Q: What does ωB97X-D3(BJ) give for gaseous WO2F2⁻ (doublet, anion of: difluorodioxotungsten)?
A: The zero-point energy is 0.258 eV, the min. harmonic vib. freq. is 95 1/cm and the highest ν_harm is 1007 1/cm.

Task: estimate the r2SCAN+rVV10 result for a gain peak (mostly the O-H stretch of hydrogen-bonded OH bonded to Si) in the infrared difference spectrum (after less before, reacting groups only, field normal to the surface, 20 cm-1 line width) of the step Hf-O-H* + HfCl4 → Hf-O-HfCl3* + HCl (earlier: HfCl4 binds at O-H and loses Cl as HCl, then H2O replaces the grafted group's Cl with OH, releasing HCl (three times)) on α-cristobalite SiO2(101) with 4.9 single silanols per nm² (1.6 nm² cell) (remark: such values missed their lab check in r2SCAN+rVV10; the product may have lower forms).
Answer: harmonic frequency ω 3550 1/cm

Task: estimate the LAK on r2SCAN geometries result for an H atom (neighbours Zn at 1.78 Å (which has 4 O), In at 1.81 Å (5 O); nearest O at 2.22 and 2.45 Å) at interstitial H (charge -1; as H on metal; nearest metals Zn at 1.8 Å, In at 1.8 Å, Ga at 2.3 Å, Zn at 2.6 Å and In at 3.5 Å) in amorphous InGaZnO_x (In/Ga/Zn molar ratio 3/1/2) (remark: such values missed their lab check, which had only other elements; a learned potential made the glass; usually not the lowest form at this charge).
Answer: ²H quadrupole coupling constant C_Q 0.050 MHz and EFG asymmetry parameter η 0.74

Task: estimate the harmonic transition-state theory on optB88-vdW//rev-vdW-DF2 result for the reaction Ti(CH2)* → Ti* + CH2* on Al-terminated γ-TiAl(110) (remark: the same calculation in rev-vdW-DF2 missed its lab check on barriers; the saddle has no imaginary mode on a rigid slab; the barrier may be too low, as DFT didn't follow the whole path).
Answer: log10(k_f/s⁻¹) at 200 °C 3.4, log10(k_f/s⁻¹) at 300 °C 5.1, log10(k_f/s⁻¹) at 400 °C 6.3 and log10 of the reverse rate coefficient in s⁻¹ per surface site at 300 °C, for unit coverages of the reacting species 7.8

Q: What does HSE06 on r2SCAN geometries give for an O atom (neighbours Zn at 1.93 Å (which has 5 O), Zn at 2.00 Å (4 O), Zn at 2.03 Å (4 O), In at 2.18 Å (4 O); 3.02 Å from the defect) at an O vacancy (charge +1; the missing O was bonded to 1 In and 2 Zn; nearest metals Zn at 1.9 Å, In at 2.0 Å, Zn at 2.9 Å, Zn at 3.3 Å and Zn at 3.4 Å) in amorphous oxide of In and Zn in the atomic ratio 1:2 (remark: not checked against measurements; a learned potential made the glass; it may ionize in a larger cell; this form is never the stable one in HSE06)?
A: The A_iso(¹⁷O) is -63.5 MHz, the smallest-magnitude principal value of the ¹⁷O hyperfine tensor is -50.2 MHz, the ¹⁷O hyperfine principal value (intermediate in magnitude) is -50.3 MHz and the principal value of A(¹⁷O) with the largest magnitude is -90.2 MHz.

Q: What does a collision-limit estimate on PBE0-D3(BJ) give for the gas-phase reaction In(triaz)3 → In(triaz)2 + triaz (triaz: 1,3-diisopropyltriazenido) (remark: not checked against measurements)?
A: The log10 k_∞ (s⁻¹), upper bound, 200 °C is -11.7, the log10 k_∞ (s⁻¹), upper bound, 300 °C is -5.6 and the log10 k_∞ (s⁻¹), upper bound, 400 °C is -1.2.

Task: estimate the r2SCAN+rVV10 result for La-W co-doped m-HfO₂ (P21/c), 12.5 cat% La and 6.25 cat% W (stress-free, one quasi-random Hf26La4W2O64 cell) (remark: the monoclinic phase is strongly distorted).
Answer: effective coordination number of oxygen 2.9 and average bond length of O 2.098 Å

Q: What does rev-vdW-DF2 give for Ru_Nb in the outermost atomic layer of Nb(110) (remark: this method missed its lab check on pure metals)?
A: The E_sub (Ru replacing Nb, solid Ru and Nb as references) is -0.65 eV and the segregation energy relative to the equivalent site 4.6 Å below the surface (negative if this site is favored) is 0.41 eV.

Q: What does r2SCAN meta-GGA give for an extra F atom in amorphous Ti35Si22N43 (mean over cells, at the highest saddle of the easiest endless path) (remark: a learned potential made the glass)?
A: The distance from F to the nearest host atom is 1.84 Å and the coordination number of F is 2.7.

Task: estimate the r2SCAN meta-GGA result for wurtzite AlN with Ca on 8.33% of the cation sites and Zr on 8.33% of the cation sites ((0001) film at 0% biaxial strain, one quasi-random Al40Ca4Zr4N48 cell) (remark: not checked against measurements).
Answer: static dielectric tensor component ε_11 = ε_22 at constant strain (3 ∥ c) 9.03 and clamped static relative permittivity along the c axis 11.33

Q: What does optB88-vdW//rev-vdW-DF2 give for I2/Al₃Ta(110) (Al-terminated) (remark: the same calculation in rev-vdW-DF2 missed its lab check on binding energies; some starts fell apart, so it may be short-lived)?
A: The G_ads (harmonic), 10 Pa, 200 °C is -0.35 eV, the G_ads (harmonic), 10 Pa, 300 °C is -0.12 eV and the G_ads (harmonic), 10 Pa, 400 °C is 0.11 eV.

Q: What does DFT (PBEsol) give for wurtzite GaN alloyed with Zn and Ti at 8.33% and 8.33% of the cation sites, respectively ((0001) film at +2% biaxial strain, one quasi-random Ga40Zn4Ti4N48 cell) (remark: not checked against measurements)?
A: The static dielectric tensor component ε_11 = ε_22 at constant strain (3 ∥ c) is 11.80 and the clamped static relative permittivity along the c axis is 13.73.

Q: What does PBEsol ΔSCF on r2SCAN+rVV10 geometries give for a surface Sn atom (bonded to 5 O; 1.6 Å below the surface's top heavy atom; one of 6 alike) of clean rutile SnO₂(110) (remark: its lab check passed, but had no case like this; less sure, as electrons probably drifted into a level that the hole pulls down)?
A: The tin 3d5/2 core-electron binding energy shift (ΔCEBE) from the same level in the substrate is 0.79 eV.

Task: estimate the a collision-limit estimate on CCSD(T)//PBE0-D3(BJ) result for the gas-phase reaction BCl(NMe2)2 → BCl(NMe2) + NMe2 (remark: not checked against measurements).
Answer: log10 k_∞ (s⁻¹), upper bound, 200 °C -30.9, log10 k_∞ (s⁻¹), upper bound, 300 °C -22.0 and log10 k_∞ (s⁻¹), upper bound, 400 °C -15.8

Task: estimate the PBEsol on r2SCAN+rVV10 geometries result for a freestanding (100)-oriented HfO₂ thin film 6 cation layers thick, cut from the ferroelectric orthorhombic Pca2_1 phase (polar axis c, 1×2 cell, bare, doped with 1 La for Hf and 1 interstitial H per 51 Å² cell, dopants in the outermost cation layer) (remark: the same calculation in r2SCAN+rVV10 missed its lab check; the doped film is only metastable; the doped film is only metastable with the dopants in the middle).
Answer: dopant segregation energy (mid-film reference, negative when segregation is favored) -2.568 eV per La

Task: estimate the RPBE + harmonic transition-state theory on rescaled r2SCAN geometries and vibrations result for Oᵢ migration in Mo₃Al in Pm3̄n (remark: not checked against measurements).
Answer: base-10 logarithm of the diffusivity D (m²/s) at 100 °C -11.7, base-10 logarithm of the diffusivity D (m²/s) at 400 °C -9.3, base-10 logarithm of the diffusivity D (m²/s) at 800 °C -8.4, Arrhenius activation energy E_a of diffusion at 400 °C 0.37 eV and log₁₀ of the diffusivity prefactor in m²/s at 400 °C -6.6

Task: estimate the r2SCAN meta-GGA result for heavily antimony-doped 3C-SiC (F-43m) with 0.926% silicon-site substitution (4.5×10²⁰ cm⁻³) (periodic array of neutral dopants, at the undoped r2SCAN lattice, no spin-orbit coupling) (remark: the same calculation in HSE06 missed its lab check).
Answer: Fermi level position with respect to the valence band edge (E_F − E_v) 2.010 eV, m*_opt (electrons) 0.328 m₀ and bare plasma energy 1.37 eV

Task: estimate the r2SCAN+rVV10 on rescaled rev-vdW-DF2 geometries result for atomic hydrogen incorporated interstitially just below the (100)-oriented Rh surface (1.7 H atoms/nm², most stable site 2.15 to 4.3 Å deep) (remark: the same calculation in rev-vdW-DF2 missed its lab check on pure metals).
Answer: incorporation energy of H with μ_H = ½ E(H₂) (gas-phase molecule, negative if exothermic) 0.24 eV and energy relative to the adsorbed state H* 0.88 eV

Q: What does CCSD(T)//ωB97X-D3(BJ) give for the splitting of NiS(g) into atomic nickel and atomic sulfur (remark: not checked against measurements; some of this molecule's thresholds have a large triples correction)?
A: The bond cleavage energy at 0 K is 3.47 eV.

Q: What does rev-vdW-DF2 give for the elementary step MoN(PF₃)₂* → Mo(PF₃)₂* + N* over Mo/N-terminated β-Mo₂N(001) (remark: this method missed its lab check)?
A: The activation energy (E_a) relative to the adsorbed reactant state is 0.46 eV.

Q: What does ωB97M-V//ωB97X-D3(BJ) give for the gas-phase dissociative electron attachment e⁻ + FeCpCl(CO) → FeCp(CO) + Cl⁻ (remark: not checked against measurements; a ground state's spin is unsure)?
A: The E_th (thermochemical, 0 K) is -0.14 eV.

Q: What does rev-vdW-DF2//r2SCAN+rVV10 give for the reaction C2H5O* → C2H4 + O* + H* at a full inhibitor layer of ethanol (bound by EtOH + OH* → C2H5O* + H2O; 4.1 per nm²) on amorphous TiO2 with 4.1 OH per nm² (1.46 nm² cell) (remark: r2SCAN+rVV10 missed its lab check on layers' densities and losses; one patch of a glass that a learned potential made)?
A: The activation energy (E_act) is 1.57 eV, the E_rxn, adsorbed final state is 0.32 eV, the ΔE_rxn (separated products) is 0.70 eV and the product desorption energy is 0.38 eV.

Task: estimate the LAK on r2SCAN geometries result for an In atom (bonded to 6 O; 3.90 Å from the defect) at an O vacancy holding one H (charge -1; as H on metal; the missing O was bonded to 3 In and 1 Ga; nearest metals In at 1.8 Å, In at 2.4 Å, Ga at 2.6 Å, In at 3.5 Å and In at 3.6 Å) in amorphous In-Ga-Zn oxide (In:Ga:Zn = 2:1:1) (remark: such values missed their lab check, which had only other elements; a learned potential made the glass; it may ionize in a larger cell; metals trap two of the electrons, and in HSE06 such forms are almost never as stable as charge +1; includes a lasting rearrangement of the glass).
Answer: ¹¹⁵In nuclear quadrupole coupling constant (C_Q) 229 MHz

Q: What does DFT (PBEsol) give for Sn-doped polar orthorhombic (Pca2_1) ZrO₂ with Sn on 3.12% of the cation sites and uncompensated vacancies on 3.12% of the O sites (stress-free, one quasi-random Zr31SnO62 cell, single domain, axis 1 the long one and 3 along the polarization as counted from fluorite) (remark: not checked against measurements)?
A: The piezoelectric coefficient e33 is -1.76 C m⁻², the piezoelectric coefficient e31 is -1.74 C m⁻², the piezoelectric coefficient e32 is -2.12 C m⁻², the piezoelectric coefficient e15 is -0.35 C m⁻² and the piezoelectric coefficient e24 is 0.77 C m⁻².